Simulation summary

Compound, Theory, Remark, Result
La2Zr2O7(110) grown on cubic CdSe(110), r2SCAN+rVV10 with HSE06 band edges, -, valence-band edge of La2Zr2O7 above that of CdSe -1.45 eV; conduction-band edge of La2Zr2O7 above that of CdSe 2.71 eV
TeO3(10-11) grown on ZnF2(100), r2SCAN+rVV10 with HSE06 band edges, -, valence-band edge of TeO3 above that of ZnF2 1.18 eV; conduction-band edge of TeO3 above that of ZnF2 -1.83 eV
AgAlTe2(110) grown on MgF2(100), r2SCAN+rVV10 with HSE06 band edges, -, valence-band edge of AgAlTe2 above that of MgF2 6.08 eV; conduction-band edge of AgAlTe2 above that of MgF2 -1.59 eV
MnTiO3(10-14) grown on BaSnF6(01-12), r2SCAN+rVV10 with HSE06 band edges, -, valence-band edge of MnTiO3 above that of BaSnF6 4.05 eV; conduction-band edge of MnTiO3 above that of BaSnF6 -0.350 eV
"ZnSe(100) grown on Ca2PI(10-14), lattice match 2", r2SCAN+rVV10 with HSE06 band edges, -, valence-band edge of ZnSe above that of Ca2PI -0.325 eV; conduction-band edge of ZnSe above that of Ca2PI -0.308 eV
AuI(001) grown on GaAs(110), r2SCAN+rVV10 with HSE06 band edges, -, valence-band edge of AuI above that of GaAs -0.0586 eV; conduction-band edge of AuI above that of GaAs 0.737 eV
Tb2O2Te(101) grown on BaO(100), r2SCAN+rVV10 with HSE06 band edges, 4f levels left out, valence-band edge of Tb2O2Te above that of BaO 1.59 eV; conduction-band edge of Tb2O2Te above that of BaO 0.126 eV
P-3m1 CaMg2As2(0001) on P-3m1 MgI2(0001), r2SCAN+rVV10 with HSE06 band edges, -, valence-band edge of CaMg2As2 above that of MgI2 3.96 eV; conduction-band edge of CaMg2As2 above that of MgI2 1.66 eV
Fm-3m CaS(100) on R-3m Ba3V2O8(01-12), r2SCAN+rVV10 with HSE06 band edges, -, valence-band edge of CaS above that of Ba3V2O8 2.57 eV; conduction-band edge of CaS above that of Ba3V2O8 0.622 eV
CaPtO3(110) grown on Gd2O3(110), r2SCAN+rVV10 with HSE06 band edges, 4f levels left out, valence-band edge of CaPtO3 above that of Gd2O3 0.966 eV; conduction-band edge of CaPtO3 above that of Gd2O3 -1.32 eV
Rb2Se(111) grown on HfO2(011) [Pbca], r2SCAN+rVV10 with HSE06 band edges, -, valence-band edge of Rb2Se above that of HfO2 2.04 eV; conduction-band edge of Rb2Se above that of HfO2 -1.34 eV
RbHoSe2(10-14) grown on AlPO4(10-10), r2SCAN+rVV10 with HSE06 band edges, 4f levels left out, valence-band edge of RbHoSe2 above that of AlPO4 3.85 eV; conduction-band edge of RbHoSe2 above that of AlPO4 -1.43 eV
PtP2(100) grown on SrS2(112), r2SCAN+rVV10 with HSE06 band edges, -, valence-band edge of PtP2 above that of SrS2 0.266 eV; conduction-band edge of PtP2 above that of SrS2 -0.352 eV
ferroelectric orthorhombic HfO2(110) grown on P2O5(100), r2SCAN+rVV10 with HSE06 band edges, -, valence-band edge of HfO2 above that of P2O5 4.09 eV; conduction-band edge of HfO2 above that of P2O5 2.53 eV
"CaMg2Sb2(0001) grown on Si(111), lattice match 2", r2SCAN+rVV10 with HSE06 band edges, -, valence-band edge of CaMg2Sb2 above that of Si 0.456 eV; conduction-band edge of CaMg2Sb2 above that of Si 0.514 eV
Mg2Ge(110) grown on BeAl2O4(010), r2SCAN+rVV10 with HSE06 band edges, -, valence-band edge of Mg2Ge above that of BeAl2O4 5.08 eV; conduction-band edge of Mg2Ge above that of BeAl2O4 -2.90 eV